DFT (PBEsol) run on B2 RuAl, As(Ru) defect, As doping level: 6.25% finished: density of states within about 0.4 eV of the Fermi level = 0.626 states/eV per atom
PET-OMAD-S (machine-learned potential) run on Ta₉Nb₂ (C2/m, monoclinic) finished: volume = 17.6 Å³ per atom
r2SCAN meta-GGA run on Fe₂CoPt (I4̄m2, tetragonal) finished: elastic constant C33 = 241.2 GPa, elastic constant C44 = 67.28 GPa, largest spin moment on one atom = 3.120 μB
DFT (PBEsol) run on BaAu₂InSn, (100)-oriented film, thickness ≈ 9 Å, Pd substituted for the outermost Au (remark: doubtful) finished: density of states within about 0.2 eV of the Fermi level = 0.739 states/eV per atom